DFT results

crystal; symmetry; functional; remark; ΔHf [eV atom⁻¹]
La-Ga compound LaGa; No. 221; RPA@r2SCAN; -; -0.57
Ti2TaOs; P4/mmm; r2SCAN; -; -0.39
ScHf₂NbO₈ (scandium hafnium niobium oxide); No. 119; r2SCAN; -; -3.36
Ti-W-Co-Pt compound TiWCo₅Pt; No. 25; mBEEF; -; -0.22
RbYIn₂Br₆ (rubidium yttrium indium bromide); No. 146; WC; doubtful: it includes the strain energy of another functional's geometry; -1.46
Hf-Ti-Fe compound Hf₃TiFe₂; No. 38; rVV10; doubtful: it includes the strain energy of another functional's geometry; -0.13
C4Te6; P21/c; r2SCAN+D3(BJ); doubtful: it includes the strain energy of another functional's geometry; 0.81
Mo₂S₃Se; No. 160; r2SCAN+D3(BJ); -; -0.98
CaAl₂Te₄ (calcium aluminum telluride); No. 111; PET-OMAD-S (machine-learned potential); -; -0.62
Ta-Cr compound TaCr₅; No. 65; HSE06; doubtful: it includes the strain energy of another functional's geometry; 0.91
V2MnRu3; P4/mmm; mBEEF; "not the ground state; doubtful: it includes the strain energy of another functional's geometry"; -0.35
La-Co-Bi compound La₄CoBi₂; No. 139; BEEF-vdW; -; -0.64
Al₂B₄N₃As₃; No. 38; HSE06+D3(BJ); doubtful: it includes the strain energy of another functional's geometry; -0.12
Nb-W-Ru-Rh compound NbWRu₂Rh₂; No. 44; SevenNet-l3i5 (machine-learned potential); doubtful: this method may have relaxed the cell to another structure than the given one; -0.06
MgSr₂BN₃; No. 123; BEEF-vdW; -; -0.80
Cr-Ru compound CrRu₂; No. 12; rev-vdW-DF2; doubtful: it includes the strain energy of another functional's geometry; 0.04
YCu2Sb; P63/mmc; MS0; -; -0.57
In₈As₇Sb; No. 121; MACE-MPA-0 (machine-learned potential); -; -0.22
Cu3AgCd2Si2Se4Te4; C2; r2SCAN+D4; doubtful: it includes the strain energy of another functional's geometry; -0.31
Ba-Rh-Zn compound Ba₂Rh₂Zn; No. 15; LDA; doubtful: it includes the strain energy of another functional's geometry; -0.26
Co-In-Ni compound CoIn₃Ni₄; No. 123; SCAN+rVV10; doubtful: it includes the strain energy of another functional's geometry; -0.05
MnPSiO; No. 26; PBEsol; -; -0.83
CuIn₆Sb₂ (copper indium antimonide); No. 190; PBEsol; -; 0.07
Ca-Co-Sn compound CaCo₂Sn₇; No. 139; PBEsol; -; -0.24
NaBrF; I4/mmm; WC; -; -2.00
CrHfF₆ (chromium hafnium fluoride); No. 148; r2SCAN; doubtful: it includes the strain energy of another functional's geometry; -3.48
TaW2Mo8; C2/m; LDA; doubtful: it includes the strain energy of another functional's geometry; -0.04
La2Rh4GaAl3; P-4m2; AM05; -; -0.80
ZrCrAl6; P4/mmm; PBEsol; -; -0.29
Ti₂Pr₂O₅S₂; No. 139; MACE-MPA-0 (machine-learned potential); -; -2.99
PbHg3SSe3; P3m1; PBEsol; -; -0.19
BaAs₂O₆; No. 15; N12; doubtful: it includes the strain energy of another functional's geometry; -1.78